Simulation summary

r²SCAN predicts that Ti<sub>2</sub>MoGa (P4/mmm) has a field gradient's asymmetry (Ga) of 0.00, a quadrupole coupling size (Ga) of 21.1 MHz and a highest NQR line (Ga) of 10.6 MHz.
r²SCAN predicts that Chevrel-phase ThMo<sub>6</sub>S<sub>8</sub> has a mean Bader charge (Th) of 2.38 e, a mean Bader charge (Mo) of 0.95 e and a mean Bader charge (S) of -1.01 e.
r2SCAN+rVV10 predicts that Sr<sub>6</sub>As<sub>3</sub>O<sub>2</sub> (I4/mmm) has a states at the Fermi level of 0.50 per eV per atom.
r²SCAN predicts that Hg<sub>2</sub>CdO<sub>2</sub>(SO<sub>4</sub>) (P-1) has an elastic constant (C24) of -4.0 GPa, an elastic constant (C25) of 0.4 GPa, an elastic constant (C26) of 1.1 GPa, an elastic constant (C34) of -2.5 GPa, an elastic constant (C35) of 0.0 GPa and an elastic constant (C36) of 6.5 GPa.
r²SCAN predicts that Sr<sub>2</sub>ZnGaN (P2<sub>1</sub>/m) has a states at the Fermi level of 0.26 per eV per atom.
r²SCAN gives Y<sub>5</sub>In<sub>6</sub> (Immm) a unscreened plasma energy of free electrons of 2.95 eV, a least unscreened plasma energy over polarisations of 2.56 eV, a lowest plasmon of 12.21 eV, a sunlight absorbed by an opaque piece of 44 %, a daylight through a 10 nm film of 20 % and a width of hyperbolic range of 0.00 eV.
r²SCAN gives ZrVAs (I4/mmm) a shear modulus of 73.5 GPa, a Young's modulus of 189 GPa, a Poisson ratio of 0.28, a density of 7.14 g/cm³, a hydrostatic bulk modulus of 145 GPa and a universal anisotropy index of 1.3.
r2SCAN+rVV10 predicts that Sn<sub>2</sub>GeTe<sub>3</sub> (Pm) has a mean Bader basin volume (Sn) of 25.6 Å³, a mean Bader basin volume (Ge) of 22.7 Å³ and a mean Bader basin volume (Te) of 36.7 Å³.
HSE gives CePaN2Se (I4mm) a sizes of the largest moments within atomic spheres (Ce) of 0.88 μB.
HSE predicts that Ba<sub>4</sub>YNb<sub>3</sub>O<sub>12</sub> (Im-3m) has a calculated gap of one spin of 4.37 eV.
r²SCAN gives Ag4Zn (I4/mmm) a plasma frequency of 8.62 eV, a rms Fermi velocity of 13.5 ×10⁵ m/s, a resistivity times mean free path of 9.25 ×10⁻¹⁶ Ω m², a lowest plasma frequency of 8.52 eV, a highest plasma frequency of 8.82 eV and a resistivity times mean free path along best axis of 9.05 ×10⁻¹⁶ Ω m².
r2SCAN+rVV10 gives CsRbPuBr<sub>6</sub> (P-31c) a hole mass (in the ab plane) of 7.6 m_e and a hole mass (along c) of 1.9 m_e.